Calculated properties

HISS predicts that Ca2Nb2SnGe (Cmcm) (remark: doubtful: it includes the strain energy of another functional's geometry) has a mixing energy relative to CaNbGe and CaNbSn in the I4/mmm structure of 18.95 meV atom⁻¹.